Task: estimate the r2SCAN+rVV10 result for the 193Ir Mössbauer spectrum of IrHCl6 (space group #12).
Answer: Ir quadrupole splitting -3.08 mm/s, V_zz(Ir) -18.5 ×10²¹ V/m² and EFG asymmetry (Ir) 0.71